| Formula | Symmetry | Method | Bulk modulus [GPa] |
|---|---|---|---|
| MnNiTe | R3m | SevenNet-0 (machine-learned potential) | 108 |
| Ba4Fe | Pm-3m | r2SCAN meta-GGA | 12 |
| Ca2ZnSn | Fm-3m | PET-OMat-S (machine-learned potential) | 34 |
| C9Cl5N | P-1 | rVV10 | 15 |
| ScTi5N6 | C2/m | PET-MAD-S 1.6 (machine-learned potential) | 240 |
| Au2SnSb | P4/mmm | SevenNet-l3i5 (machine-learned potential) | 75 |
| Rh5Mn | P4/mmm | GGA-PBEsol | 274 |
| ZrSiS4 | I41/amd | HSE06 hybrid DFT | 88 |
| WMn2AlB4 | Pmmm | r2SCAN meta-GGA | 232 |
| MgHg4S2Se3 | R3m | PET-OMat-S (machine-learned potential) | 44 |
| Rb6H4ClF | C2/m | PET-MAD-S 1.6 (machine-learned potential) | 14 |
| Cd3N2 | R-3c | PET-OMat-S (machine-learned potential) | 92 |